TiN(111), with a full layer of O in the places of the next N, and H on one O in three, reaction Ru(dmbd)(CO)3 → Ru(dmbd)(CO)2* + CO (Ru(dmbd)(CO)3 = tricarbonyl(2,3-dimethylbutadiene)ruthenium), 0.93 nm² cell by RPBE//r2SCAN+rVV10 (remark: not checked against measurements) -> overall energy change of reaction from isolated reactants to isolated products 2.66 eV
pristine amorphous HfO2, reaction Hf(NMe2)4 → Hf(NMe2)3* + NMe2* (Hf(NMe2)4 = tetrakis(dimethylamido)hafnium) at a full inhibitor layer of aniline (bound by aniline → C6H6N* + H*; 1.7 per nm²), less one molecule per cell,, 1.19 nm² surface unit cell by HSE06-D3(BJ)//r2SCAN+rVV10 (remark: not checked against measurements; from a constrained structure, not a true saddle; one patch of a glass that a learned potential made; the constraint may raise the top; the reference layer relaxed to a lower form) -> ΔETS (vs. separated reactants) -2.31 eV, ΔE‡ (from the adsorbed state) 1.02 eV, ΔETS, inhibited minus uninhibited surface, each at its best site 1.34 eV
bare W(110), reaction LaCp3 → C15H14La* + H* (by C-H scission; LaCp3 = tris(cyclopentadienyl)lanthanum) at a full inhibitor layer of (dimethylamino)trimethylsilane (bound by SiMe3(NMe2) → SiC5H14N* + ½ H2; 2.0 per nm²), less one molecule per cell,, 1.48 nm² cell by optB88-vdW//r2SCAN+rVV10 (remark: not checked against measurements; a higher saddle may lie on the way; an unconfirmed saddle) -> ΔETS (vs. separated reactants) -1.68 eV, ΔE‡ (from the adsorbed state) 0.54 eV, ΔETS, inhibited minus uninhibited surface, each at its best site 1.02 eV
bare (111) face of copper, (ethylcyclopentadienyl)(pyrrolyl)ruthenium adsorbed on a full inhibitor layer of aniline (bound by aniline → C6H6N* + ½ H2; 5.4 per nm²), 1.48 nm² surface unit cell by rev-vdW-DF2//r2SCAN+rVV10 (remark: not checked against measurements) -> molecular E_ads, negative for exothermic adsorption -0.46 eV
disordered RuO2 adlayer on Ru(0001) with surface OH coverage of 3.8 per nm² (model of native RuOx on Ru), MoCl5 adsorbed on a full inhibitor layer of 3-hexyne (bound by hexyne → C6H10*; 0.6 per nm²), 1.57 nm² surface unit cell by r2SCAN+rVV10 (remark: its electronic state is in doubt; one patch of a glass that a learned potential made) -> minimum Cl(molecule)–Ru(surface) distance 2.30 angstrom, minimum Mo(molecule)–O(surface) distance 1.89 angstrom, Mo height of the precursor above the pristine layer's top heavy atom -1.3 angstrom, net Bader charge of the adsorbed molecule -0.32 e
amorphous SiO2 surface with 4.1 F atoms per nm², reaction F* + MoOCl4 → Cl* + MoOFCl3, 1.45 nm² periodic slab, gas held at 10 Pa by transition-state theory on HSE06-D3(BJ)//r2SCAN+rVV10 (remark: r2SCAN+rVV10 missed its lab check on sticking probabilities; a higher saddle may lie on the way; one patch of a glass that a learned potential made; the slab has a lower form) -> Arrhenius parameter Ea for the rate constant from the adsorbed state at 250 °C 1.44 eV, log k (base 10, k in s⁻¹) for the surface reaction from the adsorbed state at 250 °C -1.8, lg(k_rev/s⁻¹), T = 250 °C 5.6, log10 of the reactive uptake coefficient at 250 °C -11.4
bare (111) face of platinum, reaction Ru(acac)2(CO)2 → Ru(acac)(CO)2* + acac* (Ru(acac)2(CO)2 = bis(acetylacetonato)dicarbonylruthenium), 1.67 nm² surface unit cell by rev-vdW-DF2//r2SCAN+rVV10 (remark: not checked against measurements; its electronic state is in doubt) -> reaction energy to the adsorbed products, relative to the separated reactants -2.29 eV
Si(100)(2×1) saturated with one NH2/H pair per dimer (all NH2 on one side of the row), reaction Si-H* + MoOCl4 → Si-Cl* + MoHOCl3, 1.18 nm² surface unit cell by HSE06-D3(BJ)//r2SCAN+rVV10 (remark: r2SCAN+rVV10 missed its lab check on barriers; an electron probably moves on adsorption; its electronic state is in doubt) -> ΔE‡ (from the adsorbed state) 1.00 eV
bare (0001) face of ruthenium, reaction TiBr4 → TiBr3* + Br* at a full inhibitor layer of aniline (bound by aniline → C6H6N* + ½ H2; 1.9 per nm²), less one molecule per cell,, 1.57 nm² periodic slab, gas held at 10 Pa by transition-state theory on r2SCAN+rVV10 (remark: not checked against measurements; from a constrained structure, not a true saddle; with estimated vibrations) -> log10 of the reactive uptake coefficient at 400 °C 0.0
amorphous Al2O3 with 7.2 OH/nm², reaction C11H19O2* + H2 → Hthd + H* at a full inhibitor layer of 2,2,6,6-tetramethyl-3,5-heptanedione (enol) (bound by Hthd + OH* → C11H19O2* + H2O; 1.8 per nm²), 1.11 nm² surface unit cell by r2SCAN+rVV10 (remark: this method missed its lab check on layers' densities and losses; one patch of a glass that a learned potential made; the slab has a lower form) -> reaction energy to the adsorbed products, relative to the separated reactants 1.78 eV, overall energy change of reaction from isolated reactants to isolated products 2.49 eV, product desorption energy 0.71 eV
bare Ta(110), reaction Hf(NMe2)4 → C8H23HfN4* + H* (by C-H scission; Hf(NMe2)4 = tetrakis(dimethylamido)hafnium), 1.23 nm² cell, gas at 10 Pa by transition-state theory on optB88-vdW//r2SCAN+rVV10 (remark: r2SCAN+rVV10 missed its lab check on sticking probabilities) -> Arrhenius parameter Ea for the rate constant from the adsorbed state at 250 °C 0.35 eV, log k (base 10, k in s⁻¹) for the surface reaction from the adsorbed state at 250 °C 9.2, lg(k_rev/s⁻¹), T = 250 °C -3.5, log10 of the reactive uptake coefficient at 250 °C 0.0
0.50 ML O/Mo(110) in the (2×1) phase (3-fold hollow sites), (cyclopentadienyl)tris(dimethylamido)hafnium adsorbed, 1.12 nm² surface unit cell by r2SCAN+rVV10 (remark: crowded by its periodic images) -> Δμz of the cell on adsorption, with z along the outward normal and positive meaning positive end outward 0.91 e Å, work-function shift on adsorption -1.47 eV, ZPE correction to the adsorption energy 0.19 eV, adsorption entropy from harmonic vibrational frequencies at 250 °C and 1 bar -290 J/(mol K)
bare β-Mo2N(001), MoCl5 adsorbed, 1.44 nm² surface unit cell by transition-state theory on rev-vdW-DF2//r2SCAN+rVV10 (remark: not checked against measurements; its electronic state is in doubt; r2SCAN+rVV10's magnetism here may be an artefact; the slab has a lower form) -> activation energy for molecular desorption from the Arrhenius equation at 250 °C 6.31 eV, base-10 logarithm of the rate constant for desorption of the intact molecule in s⁻¹ at 150 °C -55.8, base-10 logarithm of the rate constant for desorption of the intact molecule in s⁻¹ at 250 °C -41.4, base-10 logarithm of the rate constant for desorption of the intact molecule in s⁻¹ at 350 °C -31.7, base-10 logarithm of the rate constant for desorption of the intact molecule in s⁻¹ at 450 °C -24.7
bare (110) face of NiAl, reaction [C6H6N]* + Ru(EtCp)2 → EtCp* + [C6H6N]Ru(EtCp) (Ru(EtCp)2 = bis(ethylcyclopentadienyl)ruthenium) at a full inhibitor layer of aniline (bound by aniline → C6H6N* + ½ H2; 4.3 per nm²), less one molecule per cell,, 0.92 nm² surface unit cell by optB88-vdW//r2SCAN+rVV10 (remark: not checked against measurements; a higher saddle may lie on the way; a lower path may exist; from a constrained structure, not a true saddle) -> ΔETS (vs. separated reactants) 3.08 eV
a-Ta2O5:OH (4.7 per nm²) with O-Mo(C6H6)(C6H6·H)* from the O-H* + Mo(C6H6)2 step, reaction Mo(C6H6)(C6H6·H)* + H2 → Mo(C6H6·H)(H2)* + C6H6 (with the co-reactant's H-H bond parted), 1.27 nm² periodic slab, gas held at 10 Pa by transition-state theory on ωB97M-V//r2SCAN+rVV10 (remark: not checked against measurements; a lower path may exist; from a constrained structure, not a true saddle; one patch of a glass that a learned potential made; the slab has a lower form; with estimated vibrations) -> common logarithm of the net per-site reaction rate in s⁻¹ at 150 °C, competition from other reactions ignored -9.7, common logarithm of the net per-site reaction rate in s⁻¹ at 250 °C, competition from other reactions ignored -6.6, common logarithm of the net per-site reaction rate in s⁻¹ at 350 °C, competition from other reactions ignored -4.6, common logarithm of the net per-site reaction rate in s⁻¹ at 450 °C, competition from other reactions ignored -3.3
hydroxylated wz-ZnO(0001) slab with a bridging OH surface density of 5.6 nm⁻², reaction HfCp(NMe2)3 → Hf(C5H5)(NMe2)2* + NMe2* (HfCp(NMe2)3 = (cyclopentadienyl)tris(dimethylamido)hafnium), 1.08 nm² surface unit cell by r2SCAN+rVV10 (remark: this method missed its lab check on barriers; a lower, reacted state exists; includes a rearrangement of the surface; the adsorbed molecule has a nearly broken bond; the polar slab has an unscreened field; the saddle may be that of another motion) -> ΔE‡ (from the adsorbed state) 0.72 eV
4H-SiC(0001) surface with each outermost Si atom capped by a single H, reaction Si-H* + Ru(tmm)(CO)3 → Si-Ru(CO)3(tmm·H)* (Ru(tmm)(CO)3 = tricarbonyl(trimethylenemethane)ruthenium), 0.98 nm² periodic slab, gas held at 10 Pa by transition-state theory on optB88-vdW//r2SCAN+rVV10 (remark: r2SCAN+rVV10 missed its lab check on sticking probabilities; on the hexagonally stacked one of this polytype's two terraces; with estimated vibrations) -> log k (base 10, k in s⁻¹) for the surface reaction from the adsorbed state at 250 °C -7.2
Cu2O(100) surface with 5.6 bridging OH per nm² (a model of copper's native oxide), on which O-H* + MoO2Br2 has given O-MoO2Br* + HBr, carrying that product, reaction MoO2Br* + H2 → MoHO2* + HBr, 1.43 nm² surface unit cell by r2SCAN+rVV10 -> final-state (FS) bond length of the new Mo–H bond 1.72 angstrom
amorphous Si3N4 with 4.3 NH2 and 4.3 NH per nm², tetrakis(dimethylamido)hafnium adsorbed on a full inhibitor layer of phenol (bound by phenol → C6H5O* + H*; 1.7 per nm²), 1.16 nm² cell by transition-state theory on r2SCAN+rVV10 (remark: not checked against measurements; one patch of a glass that a learned potential made; the slab has a lower form; with estimated vibrations) -> activation energy for molecular desorption from the Arrhenius equation at 250 °C 1.02 eV, log10 A (s⁻¹), molecular desorption, 250 °C 19.1, base-10 logarithm of the rate constant for desorption of the intact molecule in s⁻¹ at 150 °C 7.0, base-10 logarithm of the rate constant for desorption of the intact molecule in s⁻¹ at 250 °C 9.3, base-10 logarithm of the rate constant for desorption of the intact molecule in s⁻¹ at 350 °C 10.9
GaN(0001), with OH on three in four of the top Ga atoms and H2O on the rest, reaction O-H* + Ru(tmm)(CO)3 → O-Ru(CO)3(tmm·H)* (Ru(tmm)(CO)3 = tricarbonyl(trimethylenemethane)ruthenium), 1.05 nm² cell by optB88-vdW//r2SCAN+rVV10 (remark: not checked against measurements; includes a surface proton's move; other bonds change too; the polar slab has an unscreened field; the slab has a lower form) -> reaction energy before product desorption, relative to the separated reactants, with the surface annealed -0.09 eV
amorphous WO3 with 4.1 OH per nm² (a model of tungsten's native oxide), carrying the product of O-H* + Ru(acac)2(CO)2 → O-Ru(acac)(CO)2* + Hacac, reaction Ru(acac)(CO)2* + H2 → RuH(CO)2* + Hacac, 1.46 nm² surface unit cell by optB88-vdW//r2SCAN+rVV10 (remark: not checked against measurements; a lower path may exist; one patch of a glass that a learned potential made; the precursor's own reaction is doubtful) -> ΔE‡ (from the adsorbed state) 1.59 eV, ΔETS (vs. separated reactants) 1.48 eV
native oxide of molybdenum, modeled as amorphous MoO3 with 4.1 OH per nm², reaction [C5H5N]* + Ru(tmm)(CO)3 → [C5H5N]Ru(tmm)(CO)2* + CO (Ru(tmm)(CO)3 = tricarbonyl(trimethylenemethane)ruthenium) at a full inhibitor layer of pyridine (bound by pyridine → C5H4N* + H*; 2.0 per nm²), 1.46 nm² surface unit cell by HSE06-D3(BJ)//r2SCAN+rVV10 (remark: not checked against measurements; one patch of a glass that a learned potential made) -> overall energy change of reaction from isolated reactants to isolated products 1.30 eV